Computed values

Ga5LaRh (space group P4/mmm)
functional: PET-OMAD-S (machine-learned potential)
formation energy from the elements: -0.58 eV per atom

AgCl3Sn (space group P1)
functional: DFT (PBEsol)
formation energy from the elements: -0.79 eV per atom

PtSi2Zr (space group R-3m)
functional: AM05
remark: doubtful: it includes the strain energy of another functional's geometry
formation energy from the elements: -0.80 eV per atom

ZnPt5 (space group C2/m)
functional: HSE06 hybrid DFT
formation energy from the elements: -0.27 eV per atom

B2 LuZn (space group Pm-3m)
functional: MACE-MPA-0 (machine-learned potential)
formation energy from the elements: -0.36 eV per atom

HfO4Ta2 (space group I41/amd)
functional: DFT (PBEsol)
formation energy from the elements: -2.14 eV per atom

AlGaIn2Se4 (space group I-42m)
functional: HSE06 hybrid DFT
formation energy from the elements: -0.67 eV per atom

BaHg3La2 (space group P4/mmm)
functional: r2SCAN meta-GGA
formation energy from the elements: -0.58 eV per atom

Mg2S4TeZn3 (space group R3m)
functional: r2SCAN meta-GGA
formation energy from the elements: -1.06 eV per atom

Cu5Mg (space group R32)
functional: HSE06 hybrid DFT
formation energy from the elements: -0.03 eV per atom

AgScTe2 (space group P-4m2)
functional: BEEF-vdW
remark: doubtful: it relaxed to a cell whose proportions differ from the given one's by over 8%
formation energy from the elements: -0.75 eV per atom

Ag2AlInO2Se2 (space group P1)
functional: MACE-MPA-0 (machine-learned potential)
formation energy from the elements: -0.98 eV per atom

tetragonal As2BaZn2
functional: optB86b-vdW
formation energy from the elements: -0.68 eV per atom

AgTi4SnC2 (space group P-6m2)
functional: r2SCAN+rVV10
formation energy from the elements: -0.71 eV per atom

CaZnO2 (space group P4/mmm)
functional: r2SCAN meta-GGA
formation energy from the elements: -2.21 eV per atom

AgInMgS3 (space group Cm)
functional: MS2
remark: doubtful: it includes the strain energy of another functional's geometry
formation energy from the elements: -0.80 eV per atom

MoNbSi2 (space group Imm2)
functional: r2SCAN+SOC
formation energy from the elements: -0.24 eV per atom

C2NbSi (space group I41/amd)
functional: DFT-LDA
remark: doubtful: it includes the strain energy of another functional's geometry
formation energy from the elements: 0.20 eV per atom

Cd7Sn (space group Fm-3m)
functional: DFT (PBEsol)
formation energy from the elements: 0.03 eV per atom

CdMg2S4Zn (space group I-4)
functional: MACE-MPA-0 (machine-learned potential)
formation energy from the elements: -1.07 eV per atom

AgIn2LaMg3 (space group P-4m2)
functional: DFT (PBEsol)
formation energy from the elements: -0.26 eV per atom

K2Li2Se4Zr (space group C222)
functional: AM05
remark: doubtful: it includes the strain energy of another functional's geometry
formation energy from the elements: -1.26 eV per atom

Li2Nb5O16Ta (space group P1)
functional: r2SCAN meta-GGA
formation energy from the elements: -2.89 eV per atom

MgSnZn2Te4 (space group I-4)
functional: BEEF-vdW
formation energy from the elements: -0.43 eV per atom